FeCoPt2 (Pmm2, No. 25); r2SCAN; nearest neighbours (Fe–Pt) 2.61 Å; nearest neighbours (Co–Pt) 2.64 Å
NiCrCl6 (P-31m, No. 162); r2SCAN+U+rVV10; formation energy -0.98 eV/atom
Hg2MnTa2Se6 (C2/m, No. 12); r2SCAN+rVV10; electrons per atom (filled shells, Hg 5d) 10; band centre from the Fermi level (filled shells, Hg 5d) -5.72 eV; electrons per atom (filled shells, Mn 3d) 5.4; band centre from the Fermi level (filled shells, Mn 3d) -3.33 eV; electrons per atom (filled shells, Ta 5d) 3.7; electrons per atom (filled shells, Se 4p) 4.5
TlPuHF6 (P1); r2SCAN shifted to the HSE06 gap; refractive index at 589 nm (at 35° from b) 1.59; refractive index at 589 nm (at 31° from a) 1.64; refractive index at 589 nm (at 30° from c) 1.69
KVP2O7 (P21/c, No. 14); r2SCAN+U; formation energy -2.61 eV/atom
Cs3SbS4 (Pnma, No. 62); r2SCAN+rVV10; mean Bader basin volume (Cs) 38.7 Å³; mean Bader basin volume (Sb) 18.7 Å³; mean Bader basin volume (S) 37.5 Å³
LaInF6 (Fm-3m, No. 225); r2SCAN; distance to the next valence band 0.00 eV
MgMn3Pd12 (P4/mmm); r2SCAN; states at the Fermi level per eV per atom of its element (Mn 3d) 0.22; states at the Fermi level per eV per atom of its element (Pd 4d) 0.89
KGeSe3 (P-1, No. 2); r2SCAN+rVV10 shifted to the HSE06 gap; refractive index at long wavelengths 2.54; electronic permittivity 6.47; refractive index at 589 nm 2.91; birefringence at long wavelengths 0.510; birefringence at 589 nm 0.834; onset of direct absorption at 1 per μm 2.36 eV
BaTe2 (Pnma, No. 62); r2SCAN+rVV10 shifted to the HSE06 gap; refractive index at 589 nm (along a) 4.51; refractive index at 589 nm (along b) 3.57; refractive index at 589 nm (along c) 3.21
CuAu-I In0.5Al0.5As; r2SCAN+rVV10 shifted to the HSE06 gap; calculated onset above band gap 0.07 eV; onset of direct absorption at 10 per μm 2.70 eV; direct absorption at 589 nm 3.9 per μm; efficiency of an ideal solar cell 0.5 μm thick by direct absorption 28.1 %
SrRh2InGe (P4/nmm, No. 129); r2SCAN; volume 20.1 Å³/atom
ScMn2Ni9 (P4/mmm, No. 123); r2SCAN; mean Bader charge (Sc) 1.50 e; mean Bader charge (Mn) 0.68 e; mean Bader charge (Ni) -0.32 e
YAu4GaAl2 (R-3m, No. 166); r2SCAN; mean Bader charge (Y) 1.87 e; mean Bader charge (Au) -1.50 e; mean Bader charge (Ga) 0.53 e; mean Bader charge (Al) 1.80 e
BaLa2TeO7 (P21/c); r2SCAN; gap slope with pressure 32.3 meV/GPa; calculated gap slope with log volume -2.93 eV; calculated least direct gap slope with log volume -3.29 eV; hydrostatic bulk modulus 90.8 GPa
Pt2TiAl (Pmmm, No. 47); r2SCAN; shear modulus 79.2 GPa; Young's modulus 210 GPa; Poisson ratio 0.33; density 12.9 g/cm³; hydrostatic bulk modulus 202 GPa; universal anisotropy index 1.7